Calculated properties

K₅ScO₄ (Pmmn, no. 59) was studied in r²SCAN + spin-orbit coupling, where its valence spin splitting equals 0.00 meV, its valence spin splitting coefficient α equals 0.00 eV Å, its conduction spin splitting equals 0.00 meV and its conduction spin splitting coefficient α equals 0.00 eV Å.
Within DFT (r2SCAN), ScZr₂Pd₃ (P4/mmm, no. 123) is found to have a states at the Fermi level of 0.81 per eV per atom.
Within DFT (r2SCAN), PuVO₅ (C2/c, no. 15) is found to have a magnetisation of 0.31 T.
Within r²SCAN+rVV10, CrMo₂Te₄Se₂ (R3m, no. 160) is found to have a sizes of spin moments (with spin-orbit coupling, Cr) of 2.47 μB.